Relaxed structures from a DFT study of interstitial Zn at the P core of the 30° Shockley partial in GaP (F-43m)

They can include metastable forms and reference structures, such as a clean host or a free molecule. Learned potentials proposed many of the starting structures, and made any amorphous part.

The defect in the dipole's cell (Ga288P288Zn, charge +1, net moment 1 μB), relaxed in r2SCAN:
577
Lattice="20.6184 -18.908 0.9328 19.5518 18.908 -0.8187 0 0 15.4207" pbc="T T T"
P 12.022 9.051 -0.343
Ga 27.622 9.824 -0.278
P 16.543 5.895 -0.173
Ga 25.443 6.669 -0.196
P 18.743 9.032 -0.155
P 25.413 9.026 -0.202
Ga 14.272 9.829 -0.221
Ga 20.971 9.811 -0.15
P 14.29 12.192 -0.196
P 21.072 2.742 -0.064
Ga 16.607 3.539 -0.107
Ga 23.29 3.529 -0.09
P 23.225 5.886 -0.144
Ga 18.775 6.674 -0.142
P 20.969 12.17 -0.118
Ga 23.189 12.948 -0.147
Ga 16.534 12.971 -0.125
P 23.207 15.308 -0.076
Ga 21.18 0.385 0.047
P 16.593 15.331 -0.042
Ga 18.834 16.129 -0.018
P 12.475 -0.449 0.131
Ga 14.63 0.393 0.052
Ga 25.826 -2.743 0.23
Ga 12.495 -2.817 0.273
Ga 10.317 -6.069 0.446
P 10.348 -3.754 0.447
P 30.427 -3.445 0.389
Ga 30.411 -5.828 0.48
P 8.07 -6.742 0.568
Ga 5.859 -2.815 0.673
Ga 32.696 -2.699 0.827
P 5.898 -0.435 0.794
Ga 3.748 0.396 0.919
P 39.643 -0.41 1.058
Ga 37.438 0.394 1.117
P 4.02 2.753 1.146
P 32.869 -0.355 1.228
Ga 6.275 3.478 1.154
P 6.363 5.922 1.282
Ga 33.163 3.601 1.441
Ga 8.694 6.753 1.412
P 33.198 5.95 1.476
P 9.223 -0.62 1.589
P 11.003 2.685 1.621
P 30.952 2.884 1.608
Ga 28.759 6.726 1.609
P 28.744 9.072 1.63
Ga 10.919 9.884 1.558
Ga 13.233 3.528 1.739
P 13.178 5.892 1.658
P 26.561 5.899 1.723
Ga 15.421 6.681 1.741
P 15.393 9.042 1.72
Ga 24.304 9.807 1.735
P 17.728 2.746 1.843
P 24.407 2.746 1.841
Ga 26.616 3.537 1.776
P 19.889 5.888 1.795
Ga 22.114 6.669 1.784
P 22.082 9.028 1.773
Ga 17.631 9.822 1.771
P 17.64 12.182 1.805
P 24.296 12.165 1.763
Ga 19.87 12.965 1.821
P 28.886 -0.391 1.883
Ga 24.535 0.388 1.938
Ga 19.953 3.53 1.852
P 19.917 15.326 1.902
Ga 22.143 16.117 1.882
P 15.651 -0.401 2.033
P 22.322 -0.402 1.974
Ga 11.31 0.353 1.987
Ga 17.863 0.391 1.993
P 18.008 -16.144 2.12
Ga 20.226 -15.346 2.087
P 20.232 -3.543 2.107
Ga 15.777 -2.76 2.132
Ga 22.455 -2.757 2.11
P 20.283 -12.985 2.161
Ga 15.859 -12.183 2.22
Ga 22.503 -12.189 2.166
P 15.865 -9.827 2.244
P 22.542 -9.831 2.201
Ga 18.083 -9.043 2.202
Ga 24.77 -9.038 2.241
P 18.064 -6.685 2.186
P 24.774 -6.682 2.219
Ga 20.286 -5.9 2.171
P 13.573 -3.564 2.219
P 26.973 -3.533 2.2
Ga 29.205 -2.707 2.24
Ga 30.94 0.627 2.241
Ga 13.611 -5.925 2.261
Ga 27.011 -5.891 2.29
Ga 9.195 -2.905 2.299
P 29.286 -9.81 2.388
Ga 11.419 -9.08 2.369
P 11.405 -6.729 2.395
P 31.54 -6.653 2.445
Ga 6.958 -5.965 2.508
P 6.974 -3.611 2.556
Ga 7.212 0.314 2.603
Ga 33.796 -5.902 2.654
P 33.842 -3.544 2.736
Ga 36.107 -2.775 2.827
P 2.729 -0.419 2.859
Ga 0.532 0.397 2.916
P 36.339 -0.417 3.028
Ga 34.145 0.362 3.125
P 7.506 2.684 3.174
Zn 7.535 5.087 3.216
P 34.247 2.752 3.326
Ga 32.095 6.718 3.423
Ga 9.87 3.383 3.523
Ga 29.886 3.694 3.547
P 9.823 5.849 3.473
P 29.858 6.017 3.538
P 12.03 9.068 3.519
Ga 12.112 6.704 3.581
Ga 14.279 9.843 3.638
Ga 27.633 9.83 3.574
P 14.36 2.74 3.709
P 27.728 2.756 3.697
P 16.537 5.89 3.687
P 23.232 5.889 3.709
Ga 18.772 6.673 3.716
Ga 25.45 6.679 3.655
P 18.746 9.033 3.701
P 25.419 9.036 3.652
Ga 20.975 9.816 3.705
P 14.286 12.205 3.663
P 20.982 12.178 3.737
Ga 16.53 12.976 3.736
Ga 23.207 12.962 3.708
Ga 27.802 0.374 3.827
P 21.077 2.744 3.788
Ga 16.6 3.53 3.753
Ga 23.292 3.53 3.762
P 16.578 15.335 3.824
P 23.255 15.329 3.779
Ga 18.816 16.129 3.842
P 19.004 -0.402 3.911
P 25.605 -0.404 3.904
Ga 14.479 0.387 3.932
Ga 21.21 0.388 3.892
P 21.325 -16.141 4.011
Ga 23.557 -15.347 4.023
Ga 19.113 -2.758 4.026
P 12.233 -0.423 4.036
Ga 16.9 -15.349 4.065
P 16.957 -12.985 4.132
P 23.605 -12.985 4.103
Ga 19.174 -12.193 4.1
P 19.194 -9.832 4.127
Ga 21.417 -9.043 4.126
P 21.407 -6.685 4.108
Ga 16.951 -5.907 4.115
Ga 23.636 -5.901 4.133
P 16.901 -3.549 4.056
P 23.586 -3.545 4.061
Ga 12.441 -2.78 4.135
Ga 25.816 -2.752 4.094
Ga 25.803 -12.146 4.168
P 25.909 -9.802 4.191
Ga 14.757 -9.053 4.183
P 14.738 -6.698 4.173
P 28.172 -6.658 4.246
P 30.442 -3.441 4.24
P 12.546 -9.847 4.265
Ga 28.159 -9.029 4.303
Ga 10.262 -5.909 4.311
Ga 30.417 -5.825 4.337
P 10.223 -3.517 4.321
P 8.062 -6.723 4.423
Ga 5.932 -2.8 4.535
P 6.175 -0.425 4.638
Ga 32.734 -2.73 4.671
Ga 31.01 0.624 4.723
Ga 3.927 0.376 4.753
P 39.579 -0.409 4.932
Ga 37.378 0.398 5.001
P 4.057 2.745 5.009
P 33.061 -0.412 5.074
Ga 6.3 3.478 5.146
P 6.37 5.91 5.2
Ga 33.184 3.607 5.276
P 33.206 5.954 5.331
P 30.988 2.869 5.425
Ga 8.684 6.706 5.413
Ga 10.91 9.878 5.424
P 10.982 2.662 5.547
P 13.18 5.878 5.542
Ga 28.754 6.734 5.488
P 28.742 9.078 5.492
Ga 13.23 3.509 5.614
Ga 26.607 3.542 5.612
P 19.892 5.888 5.649
P 26.556 5.903 5.578
Ga 15.422 6.675 5.606
Ga 22.116 6.668 5.637
P 15.392 9.038 5.576
P 22.082 9.026 5.629
Ga 17.631 9.819 5.626
Ga 24.303 9.803 5.591
P 24.291 12.159 5.625
P 29.065 -0.34 5.729
P 17.734 2.747 5.697
P 24.4 2.746 5.696
Ga 19.958 3.53 5.705
P 17.643 12.18 5.657
Ga 19.874 12.966 5.672
P 19.924 15.328 5.747
Ga 22.149 16.128 5.723
P 15.674 -0.406 5.83
P 22.3 -0.405 5.844
Ga 17.879 0.391 5.813
Ga 24.503 0.388 5.818
Ga 20.216 -15.342 5.949
P 17.994 -16.142 5.98
P 20.282 -12.981 6.022
Ga 22.503 -12.181 6.039
P 18.063 -6.684 6.047
Ga 20.285 -5.901 6.031
P 13.577 -3.569 6.041
P 20.229 -3.544 5.968
Ga 15.78 -2.765 5.972
Ga 22.45 -2.759 5.969
Ga 11.187 0.341 6.049
Ga 15.864 -12.18 6.075
P 15.867 -9.825 6.103
P 22.543 -9.823 6.059
Ga 18.084 -9.042 6.061
Ga 24.772 -9.027 6.113
P 24.781 -6.669 6.078
Ga 13.616 -5.929 6.101
Ga 27.022 -5.876 6.147
P 26.995 -3.513 6.052
Ga 29.235 -2.674 6.089
Ga 11.419 -9.083 6.191
P 11.408 -6.734 6.187
P 29.287 -9.839 6.255
P 31.535 -6.656 6.304
Ga 6.953 -5.978 6.375
Ga 9.16 -2.898 6.37
Ga 33.789 -5.901 6.521
P 6.951 -3.629 6.452
P 33.829 -3.541 6.616
Ga 36.09 -2.764 6.695
P 2.758 -0.407 6.654
Ga 0.555 0.401 6.726
Ga 7.084 0.389 6.686
P 36.27 -0.402 6.925
Ga 34.059 0.42 7.048
P 7.473 2.721 7.046
P 9.161 -0.604 7.059
P 34.234 2.784 7.192
P 9.789 5.846 7.346
Ga 32.087 6.723 7.276
Ga 9.769 3.463 7.368
Ga 29.893 3.591 7.381
P 29.872 5.949 7.383
Ga 12.034 6.678 7.434
P 12.023 9.052 7.374
Ga 27.623 9.824 7.432
P 27.709 2.772 7.542
P 16.549 5.897 7.547
Ga 25.443 6.669 7.513
P 25.413 9.026 7.509
Ga 14.272 9.83 7.492
P 14.29 12.193 7.516
Ga 27.878 0.421 7.619
P 14.388 2.741 7.57
P 21.072 2.742 7.646
Ga 16.613 3.541 7.608
Ga 23.29 3.529 7.62
P 23.226 5.886 7.567
Ga 18.779 6.676 7.573
P 18.746 9.034 7.557
Ga 20.974 9.814 7.561
P 20.972 12.174 7.594
Ga 16.534 12.972 7.586
Ga 23.192 12.953 7.565
P 23.212 15.314 7.637
P 25.664 -0.391 7.73
P 16.593 15.332 7.669
Ga 18.833 16.131 7.693
P 18.966 -0.4 7.774
Ga 14.635 0.393 7.765
Ga 21.181 0.385 7.756
P 21.331 -16.139 7.86
Ga 16.899 -15.345 7.928
Ga 23.562 -15.343 7.88
P 16.884 -3.544 7.913
P 23.595 -3.537 7.914
Ga 19.101 -2.756 7.882
Ga 25.826 -2.742 7.941
P 12.48 -0.45 7.856
P 16.956 -12.982 7.99
P 23.628 -12.98 7.957
Ga 19.174 -12.192 7.959
P 19.198 -9.831 7.983
Ga 14.746 -9.05 8.038
Ga 21.421 -9.041 7.986
P 14.723 -6.692 8.03
P 21.413 -6.683 7.964
Ga 16.94 -5.903 7.972
Ga 23.641 -5.894 7.99
Ga 12.497 -2.818 7.988
Ga 25.844 -12.16 8.087
P 12.527 -9.828 8.119
P 25.911 -9.807 8.051
P 28.168 -6.658 8.103
P 30.427 -3.445 8.1
Ga 28.16 -9.03 8.161
Ga 10.317 -6.066 8.158
Ga 30.411 -5.827 8.196
P 10.348 -3.75 8.162
P 8.071 -6.742 8.278
Ga 5.863 -2.799 8.395
Ga 32.696 -2.699 8.538
P 5.906 -0.418 8.534
Ga 3.758 0.418 8.638
P 39.64 -0.408 8.771
Ga 37.436 0.395 8.829
P 32.869 -0.355 8.939
P 4.056 2.77 8.868
Ga 6.321 3.541 8.947
P 6.389 5.906 9.039
Ga 33.161 3.601 9.15
P 33.197 5.95 9.185
Ga 8.642 6.674 9.224
P 9.217 -0.607 9.323
P 10.992 2.695 9.348
P 30.951 2.884 9.317
Ga 28.76 6.725 9.319
P 28.744 9.071 9.339
Ga 10.9 9.869 9.275
P 13.174 5.893 9.38
P 26.561 5.899 9.433
P 15.392 9.042 9.432
Ga 24.304 9.807 9.446
Ga 13.223 3.531 9.452
Ga 26.617 3.538 9.486
P 19.892 5.888 9.507
Ga 15.414 6.681 9.457
Ga 22.116 6.669 9.496
P 22.083 9.028 9.484
Ga 17.629 9.822 9.482
P 17.64 12.182 9.516
P 24.297 12.165 9.474
Ga 19.871 12.967 9.532
P 28.886 -0.391 9.592
Ga 24.535 0.389 9.648
P 17.731 2.746 9.558
P 24.407 2.746 9.551
Ga 19.955 3.53 9.564
P 19.918 15.329 9.612
Ga 22.144 16.124 9.592
P 15.655 -0.401 9.745
P 22.323 -0.401 9.685
Ga 11.308 0.366 9.704
Ga 17.866 0.391 9.703
P 18.006 -16.144 9.832
Ga 20.224 -15.344 9.803
P 20.232 -3.542 9.818
Ga 15.78 -2.761 9.843
Ga 22.455 -2.756 9.821
P 20.286 -12.983 9.876
Ga 15.857 -12.183 9.93
Ga 22.511 -12.191 9.892
P 22.544 -9.83 9.915
Ga 18.082 -9.042 9.913
P 18.064 -6.685 9.896
P 24.773 -6.676 9.935
Ga 20.286 -5.899 9.882
P 13.576 -3.567 9.931
P 26.972 -3.53 9.91
P 15.865 -9.827 9.953
Ga 24.773 -9.033 9.968
Ga 13.613 -5.927 9.972
Ga 27.011 -5.887 10.004
Ga 9.192 -2.899 10.013
Ga 29.205 -2.706 9.951
Ga 30.94 0.626 9.951
P 29.282 -9.857 10.107
Ga 11.419 -9.082 10.078
P 11.407 -6.732 10.104
P 31.536 -6.662 10.156
Ga 6.96 -5.968 10.218
P 6.977 -3.615 10.267
Ga 7.216 0.383 10.336
Ga 33.79 -5.907 10.366
P 33.839 -3.547 10.447
Ga 36.105 -2.777 10.537
P 2.73 -0.412 10.568
Ga 0.531 0.4 10.627
P 36.336 -0.419 10.738
Ga 34.143 0.363 10.837
P 7.501 2.706 10.849
P 34.244 2.752 11.036
Ga 32.095 6.717 11.133
Ga 9.78 3.445 11.198
P 9.78 5.836 11.171
P 29.858 6.016 11.248
P 12.019 9.047 11.227
Ga 29.886 3.692 11.258
Ga 12.021 6.67 11.278
Ga 14.265 9.831 11.347
Ga 27.635 9.827 11.284
P 14.355 2.741 11.42
P 27.727 2.756 11.407
P 16.537 5.889 11.397
P 23.234 5.889 11.42
Ga 18.771 6.672 11.426
Ga 25.451 6.678 11.366
P 18.745 9.032 11.411
P 25.419 9.035 11.362
Ga 20.975 9.816 11.415
P 14.281 12.197 11.373
P 20.982 12.178 11.447
Ga 16.524 12.971 11.445
Ga 23.207 12.962 11.418
Ga 27.803 0.375 11.536
P 21.079 2.744 11.499
Ga 16.595 3.529 11.464
Ga 23.293 3.53 11.473
P 16.575 15.331 11.533
P 23.257 15.328 11.487
P 19.005 -0.402 11.623
P 25.605 -0.402 11.615
Ga 14.481 0.389 11.641
Ga 21.212 0.388 11.603
Ga 18.813 16.127 11.551
P 21.328 -16.139 11.721
Ga 23.562 -15.341 11.732
Ga 19.114 -2.758 11.737
P 12.239 -0.422 11.743
Ga 16.896 -15.349 11.775
P 16.953 -12.985 11.842
P 23.635 -12.98 11.815
Ga 19.169 -12.192 11.808
P 19.193 -9.831 11.837
Ga 21.417 -9.043 11.836
P 21.406 -6.684 11.819
Ga 16.951 -5.907 11.826
Ga 23.635 -5.897 11.845
P 16.902 -3.549 11.767
P 23.585 -3.542 11.772
Ga 12.443 -2.779 11.844
Ga 25.815 -2.749 11.804
Ga 25.873 -12.192 11.878
P 25.913 -9.827 11.899
Ga 14.757 -9.054 11.893
P 14.738 -6.7 11.883
P 12.546 -9.848 11.975
Ga 28.156 -9.035 12.004
P 28.171 -6.661 11.954
Ga 10.264 -5.914 12.019
Ga 30.414 -5.827 12.046
P 10.227 -3.522 12.027
P 30.441 -3.442 11.95
P 8.064 -6.727 12.131
Ga 5.935 -2.802 12.24
P 6.183 -0.431 12.332
Ga 32.732 -2.732 12.381
Ga 31.01 0.622 12.432
Ga 3.937 0.387 12.456
P 39.576 -0.411 12.639
Ga 37.375 0.396 12.711
P 4.084 2.754 12.708
P 33.06 -0.414 12.785
Ga 6.337 3.523 12.763
P 6.397 5.893 12.862
Ga 33.183 3.607 12.987
P 33.205 5.954 13.042
Ga 8.643 6.673 13.046
P 30.988 2.867 13.136
Ga 10.899 9.87 13.124
P 10.947 2.671 13.221
P 13.161 5.876 13.23
Ga 28.755 6.733 13.199
P 28.742 9.077 13.203
Ga 13.2 3.507 13.314
Ga 26.608 3.542 13.324
P 26.557 5.903 13.289
Ga 15.406 6.671 13.307
Ga 22.116 6.667 13.347
P 15.388 9.034 13.283
P 22.081 9.025 13.338
Ga 17.627 9.816 13.335
Ga 24.302 9.801 13.301
P 24.291 12.157 13.334
P 29.065 -0.34 13.439
P 17.733 2.746 13.405
P 24.4 2.746 13.408
Ga 19.957 3.53 13.415
P 19.892 5.887 13.359
P 17.641 12.177 13.366
Ga 19.872 12.964 13.381
Ga 22.148 16.124 13.429
P 15.674 -0.406 13.541
Ga 17.879 0.391 13.524
Ga 24.504 0.389 13.529
P 19.922 15.326 13.455
P 22.301 -0.403 13.556
P 17.99 -16.143 13.688
Ga 20.211 -15.343 13.653
P 20.278 -12.982 13.727
Ga 22.5 -12.185 13.73
Ga 20.284 -5.9 13.741
P 20.229 -3.543 13.68
Ga 15.781 -2.765 13.682
Ga 22.45 -2.757 13.681
Ga 11.18 0.354 13.741
Ga 15.862 -12.18 13.785
P 15.866 -9.825 13.814
P 22.543 -9.826 13.766
Ga 18.083 -9.041 13.77
Ga 24.775 -9.033 13.807
P 18.063 -6.684 13.758
P 24.781 -6.673 13.785
Ga 13.617 -5.93 13.81
P 13.578 -3.571 13.751
P 26.994 -3.512 13.761
Ga 29.234 -2.674 13.798
Ga 11.419 -9.085 13.902
P 11.409 -6.737 13.896
Ga 27.02 -5.875 13.851
P 29.283 -9.859 13.954
P 31.532 -6.662 14.012
Ga 6.953 -5.984 14.083
Ga 9.163 -2.906 14.07
Ga 33.786 -5.905 14.23
P 6.954 -3.637 14.155
P 33.828 -3.544 14.326
Ga 36.089 -2.766 14.405
P 2.757 -0.41 14.352
Ga 0.554 0.397 14.431
Ga 7.092 0.379 14.375
P 36.269 -0.403 14.636
P 9.168 -0.614 14.746
P 7.473 2.715 14.703
Ga 34.058 0.419 14.758
P 34.234 2.784 14.903
P 9.788 5.84 15
Ga 32.087 6.724 14.988
Ga 9.762 3.453 15.065
Ga 29.894 3.59 15.092
P 29.873 5.948 15.095
Ga 12.034 6.677 15.127
Ga 27.878 0.42 15.33
P 14.38 2.741 15.269
P 27.71 2.772 15.253
P 25.664 -0.392 15.442
P 18.965 -0.4 15.485
P 21.326 -16.143 15.562
Ga 23.557 -15.351 15.559
Ga 16.899 -15.346 15.637
Ga 25.83 -12.182 15.65
P 16.884 -3.543 15.624
P 23.595 -3.539 15.624
Ga 19.1 -2.756 15.593
P 16.955 -12.983 15.7
P 23.614 -12.988 15.654
Ga 19.172 -12.192 15.664
P 19.197 -9.832 15.693
P 25.91 -9.825 15.748
Ga 14.745 -9.05 15.749
Ga 21.42 -9.042 15.69
P 14.722 -6.692 15.742
P 21.412 -6.684 15.673
Ga 16.939 -5.903 15.683
Ga 23.641 -5.896 15.696
P 12.526 -9.828 15.831
Ga 28.153 -9.028 15.84
P 28.166 -6.658 15.807
